First-principles data

## Mg6AuGa2 (Immm)
r2SCAN results
ρ × λ (worst axis): 19.5 ×10⁻¹⁶ Ω m²

## Ba2Pd (P63mc, hexagonal)
r2SCAN+rVV10 results
ρ × λ (worst axis): 51.3 ×10⁻¹⁶ Ω m²